Q: What does r²SCAN+rVV10 give for C10H7N3O5Zn (Cc)?
A: The mean Bader charge on zinc atoms is 1.41 e, the mean Bader charge on carbon atoms is 0.59 e, the mean Bader charge on oxygen atoms is -1.26 e, the mean Bader charge on nitrogen atoms is -1.01 e and the mean Bader charge on hydrogen atoms is 0.29 e.

Task: estimate the r²SCAN+rVV10 result for Fr4BeBi2 (R-3m).
Answer: mean Bader charge on francium atoms 0.67 e, mean Bader charge on beryllium atoms 1.26 e and mean Bader charge on bismuth atoms -1.97 e

Q: What does r²SCAN+rVV10 give for CuInZrTe3 (Pnma)?
A: The mean Bader charge on copper atoms is 0.14 e, the mean Bader charge on indium atoms is 0.61 e, the mean Bader charge on zirconium atoms is 1.74 e and the mean Bader charge on tellurium atoms is -0.83 e.

Task: estimate the r2SCAN result for La2Co12As7 (P-6).
Answer: mean Bader charge on lanthanum atoms 1.47 e, mean Bader charge on cobalt atoms 0.10 e and mean Bader charge on arsenic atoms -0.60 e

Q: What does r2SCAN give for La3Au2Zn (P4/mmm)?
A: The mean Bader charge on lanthanum atoms is 1.38 e, the mean Bader charge on gold atoms is -1.50 e and the mean Bader charge on zinc atoms is -1.12 e.

Task: estimate the r2SCAN result for VMn3Rh4 (Pmmm).
Answer: mean Bader charge on vanadium atoms 1.25 e, mean Bader charge on manganese atoms 0.80 e and mean Bader charge on rhodium atoms -0.91 e

Task: estimate the r2SCAN result for SrNb5Se8 (C2/m).
Answer: mean Bader charge on strontium atoms 1.50 e, mean Bader charge on niobium atoms 1.31 e and mean Bader charge on selenium atoms -1.01 e

Q: What does r2SCAN give for PdAu14In (Amm2)?
A: The mean Bader charge on palladium atoms is -0.05 e, the mean Bader charge on gold atoms is -0.06 e and the mean Bader charge on indium atoms is 0.94 e.

Q: What does r²SCAN+U give for La2NiInO6 (P21/c)?
A: The mean Bader charge on lanthanum atoms is 2.15 e, the mean Bader charge on nickel atoms is 1.46 e, the mean Bader charge on indium atoms is 1.92 e and the mean Bader charge on oxygen atoms is -1.28 e.

Task: estimate the r2SCAN result for CaNiAgGe (P4/nmm).
Answer: mean Bader charge on calcium atoms 1.39 e, mean Bader charge on nickel atoms -0.32 e, mean Bader charge on silver atoms -0.44 e and mean Bader charge on germanium atoms -0.63 e

Q: What does r²SCAN+U give for CeCm3(PO4)4 (Cm)?
A: The mean Bader charge on cerium atoms is 2.28 e, the average Bader charge of Cm is 2.26 e, the mean Bader charge on phosphorus atoms is 3.88 e and the mean Bader charge on oxygen atoms is -1.54 e.

Task: estimate the r2SCAN result for Zr4Fe2Ga5 (P2/m).
Answer: mean Bader charge on zirconium atoms 1.33 e, mean Bader charge on iron atoms -0.95 e and mean Bader charge on gallium atoms -0.68 e

Task: estimate the r2SCAN result for Na5AmNbP4 (Cc).
Answer: mean Bader charge on sodium atoms 0.82 e, mean Bader charge on americium atoms 1.28 e, mean Bader charge on niobium atoms 1.36 e and mean Bader charge on phosphorus atoms -1.69 e

Task: estimate the r²SCAN+U result for InV2O6 (P-1).
Answer: mean Bader charge on indium atoms 2.05 e, mean Bader charge on vanadium atoms 2.30 e and mean Bader charge on oxygen atoms -1.11 e

Task: estimate the r2SCAN result for Co14NiIr (P4/mmm).
Answer: mean Bader charge on cobalt atoms 0.08 e, mean Bader charge on nickel atoms -0.17 e and mean Bader charge on iridium atoms -0.89 e

Task: estimate the r2SCAN result for Ta5Si3B (P6_3/mcm).
Answer: mean Bader charge on tantalum atoms 1.03 e, mean Bader charge on silicon atoms -1.24 e and mean Bader charge on boron atoms -1.45 e